GaTe monolayer supported on TiN(110) | r2SCAN+rVV10 with HSE06 band edges (remark: this method failed a lab check: a barrier's change between two contacts, against spectra) | electron injection barrier: 0.426 eV | hole injection barrier: 1.697 eV
cubic CoAl(111) on top of rhombohedral Sr3P2O8(0001) | r2SCAN+rVV10 | shortest interatomic distance across the interface: 1.94 Å | interface dipole potential: 2.80 eV
tetragonal Pa(110) contact to tetragonal ZnSiAs2(101) | r2SCAN+rVV10 with HSE06 band edges (remark: this method failed a lab check: a barrier's change between two metals on one substrate) | electron injection barrier: 0.84 eV | hole injection barrier: 0.85 eV
ReSi contact on Si(001), with interfacial Au | r²SCAN | interfacial energy: 1.46 J/m²
cubic BN(110) on top of cubic Fe(110) | r2SCAN+rVV10 (remark: an idealized interface; this method failed its lab check) | inverse interfacial capacitance density in the static limit: -1.5 m²/F | EOT increase with ions allowed to relax: -0.5 Å
Ibam Ba2ZnBi2(010) on Fm-3m MgS(100) | r2SCAN+rVV10 | work of separation: 0.45 J/m² | shortest interatomic distance across the interface: 3.08 Å | interface dipole potential: -0.65 eV
LaNi5 contact on ZnO(000-1) | r²SCAN | interfacial energy: -0.12 J/m²
WS2/MoTe2 heterobilayer | HSE06 with r2SCAN's spin-orbit shift | calculated energy gap of MoTe2: 1.367 eV | calculated energy gap of WS2: 2.044 eV
Sb in place of Si at the interface of CoSi2(111) on Si(111), type B, 1.95×10¹⁴ per cm² | r²SCAN (remark: a lone dopant may differ; an idealized interface; this method failed its lab check) | n-type Schottky barrier height: 0.22 eV | barrier height for hole injection from the contact: 0.56 eV
cubic VH2(110) contact to cubic Gd2O3(110) | r2SCAN+rVV10 with HSE06 band edges (remark: this method failed a lab check: a barrier's change between two metals on one substrate; 4f levels left out) | electron injection barrier: 1.62 eV | hole injection barrier: 3.77 eV
tetragonal ZnAl2Te4(100) grown on cubic PbSe(100) | r2SCAN+rVV10 with HSE06 band edges | valence band lineup (ZnAl2Te4 measured from PbSe): -1.76 eV
trigonal GeO2(10-10) grown on orthorhombic Ta3N5(110) | r2SCAN+rVV10 with HSE06 band edges | valence band lineup (GeO2 measured from Ta3N5): -2.44 eV | conduction band lineup (GeO2 measured from Ta3N5): 0.75 eV
cubic NdB6(111) contact to tetragonal LaOF(100) | r2SCAN+rVV10 with HSE06 band edges (remark: this method failed a lab check: a barrier's change between two metals on one substrate; 4f levels left out) | electron injection barrier: 2.72 eV | hole injection barrier: 3.67 eV
NbC contact on BP(001) | r2SCAN with HSE06 band edges (remark: this method failed a lab check: a barrier's change between two contacts on one III–V crystal; this method failed a lab check: a barrier's change between two nitrides or other such compounds on Si or Ge) | electron injection barrier: 1.44 eV | hole injection barrier: 0.51 eV
hexagonal YSF(0001) grown on monoclinic Zn3Mo2O9(001) | r2SCAN+rVV10 with HSE06 band edges | valence band lineup (YSF measured from Zn3Mo2O9): 1.66 eV | conduction band lineup (YSF measured from Zn3Mo2O9): 0.79 eV
amorphous Mg0.7B0.3O1.15 on monolayer WS2 | r²SCAN (remark: a learned potential made the glass; this method failed its lab check) | gate insulator density ρ_ins: 2.646 g/cm³ | optical dielectric constant of the insulator: 2.566
orthorhombic Si2CN4(100) grown on trigonal CaMg2Bi2(0001) | r2SCAN+rVV10 with HSE06 band edges | valence band lineup (Si2CN4 measured from CaMg2Bi2): -3.06 eV | conduction band lineup (Si2CN4 measured from CaMg2Bi2): 2.14 eV
4H-SiC covered by amorphous Be0.9Ba0.1O | r2SCAN with hybrid band edges (remark: a learned potential made the glass; this method failed a lab check: barrier for electrons) | conduction-band offset ΔEc (Be0.9Ba0.1O minus 4H-SiC): 1.631 eV
amorphous Al0.7Zn0.3O1.35 on GaN | dielectric-dependent PBE0 (remark: a learned potential made the glass) | calculated band gap of the dielectric: 6.051 eV
TiN(001)/In0.5Ga0.5As(001) interface with Zn substituted for Ga or In, 1.44×10¹⁴ cm⁻² | HSE06 (remark: an idealized interface; the same calculation in r2SCAN failed its lab check on Si and Ge) | energy at the Ga site in bulk In0.5Ga0.5As relative to the main interface site: 0.46 eV | E(Ga site, 4th atomic layer of In0.5Ga0.5As) − E(main interface site): 0.00 eV | site energy when replacing gallium in the second atomic layer of In0.5Ga0.5As, with the main interface site taken as zero: -0.04 eV
P6/mmm NbAu2(11-20) on P-43m Cu3TaSe4(100) | r2SCAN+rVV10 with HSE06 band edges (remark: this method failed a lab check: a barrier's change between two metals on one substrate) | electron injection barrier: 0.85 eV | hole injection barrier: 1.55 eV
crystalline NbN on an amorphous HfO2 substrate, with 4.5 O/nm² at the interface | r²SCAN (remark: a learned potential made the glass; this method failed its lab check) | effective work function: 4.870 eV
Pd2Si contact on InGaAs2(001) | r2SCAN with HSE06 band edges (remark: this method failed a lab check: a barrier's change between two contacts on one III–V crystal; this method failed a lab check: a barrier's change between two nitrides or other such compounds on Si or Ge) | electron injection barrier: -0.01 eV | hole injection barrier: 0.53 eV
orthorhombic LaYO3(100) grown on cubic Lu2O3(110) | r2SCAN+rVV10 with HSE06 band edges | valence band lineup (LaYO3 measured from Lu2O3): 0.06 eV | conduction band lineup (LaYO3 measured from Lu2O3): 0.70 eV